Simulation summary

isolated neutral He–Ru atom pair, lowest state found, referenced to the free atoms; scalar-relativistic CCSD(T) (remark: not checked against measurements); V(r = 2.4 Å): 0.195 eV; V(r = 2.6 Å): 0.123 eV; V(r = 2.8 Å): 0.075 eV; V(r = 3 Å): 0.044 eV
amorphous Ga-Zn oxide (Ga:Zn = 1:2), Ga atom (bonded to 5 O; 3.76 Å from the defect) at interstitial H (charge +1; as a hydroxyl; nearest metals Zn at 2.5 Å, Zn at 2.5 Å, Zn at 2.7 Å, Zn at 2.9 Å and Zn at 3.2 Å); r²SCAN (remark: not checked against measurements; a learned potential made the glass; includes a lasting rearrangement of the glass; without the cell's charged background, about 0.2 eV higher per unit of positive charge; with the core hole its sign may differ); Ga 1s BE shift (initial state only) vs. mean Ga BE of the defect-free film: 0.03 eV; initial-state contribution to the Ga 1s binding energy shift, referenced to the same atom with no defect present: -0.08 eV
free-standing (100) film of 5 cation layers cut from body-centred tetragonal (P42/mnm) ZnO, Miller indices referred to a 5.5 × 5.5 × 3.3 Å cell, clean surface; r2SCAN+rVV10 (remark: not checked against measurements; the k-mesh can miss a band edge); electron affinity from the bulk CBM, averaged over both surfaces: 4.91 eV
Ti-doped t-HfO2 (P42/nmc, 6.25% Ti on cation sites), coherent with the (111) plane of the polar phase at +3% biaxial strain, in its own most stable orientation, one SQS supercell (Hf30Ti2O64); GGA-PBEsol (remark: not checked against measurements; the tetragonal cell is distorted, and is tetragonal only on average); mean high-frequency relative permittivity: 5.19
Al(CH3)Cl2 adsorbate on γ-phase TiAl(110) with Al termination; rev-vdW-DF2; ΔE_ZPE,ads: 0 eV; q_Bader(ads): -1.06 e; work function change upon adsorption at one adsorbate per 1.37 nm²: 0.40 eV; upper end of the adsorbate's harmonic vibrational spectrum: 3003 1/cm
Ta2O5 in non-crystalline form, reaction Ta-O + NH3 → Ta-NH2 + H-O of one molecule with one Ta-O bond, at one 1.92 Å bond picked for a low product, with the attacked Ta bonded to 5 O, and the leaving O to 2 Ta at an angle of 153° to the bond, in the product; r2SCAN+rVV10 (remark: a learned potential made the glass; other bonds change too; the attacked bond doesn't fully break); net atomic charge on the attacked Ta (Bader): 2.97 e; q_Bader(leaving O): -1.29 e; Bader charge q of the N from the incoming molecule: -1.40 e; Bader effective charge of the H atom that undergoes transfer: 0.65 e
isolated neutral Cl–Ni atom pair, vs. E_cm, classical scattering on the repulsive part of V(r), lowest state found; scalar-relativistic CCSD(T) (remark: not checked against measurements); σ_MT(E = 100 eV): 2.91 Å²; σ_MT(E = 300 eV): 1.77 Å²; σ_MT(E = 1000 eV): 0.947 Å²; σ_MT(E = 3000 eV): 0.449 Å²
hexagonal Ru in P63/mmc, hexagonal, randomly placed interstitial C atoms, c = 6.2/100 per lattice site; r2SCAN on PBEsol geometries; rough proportion of the projected density of states (PDOS) at the Fermi energy due to ruthenium: 99 %; rough proportion of the projected density of states (PDOS) at the Fermi energy due to carbon: 1 %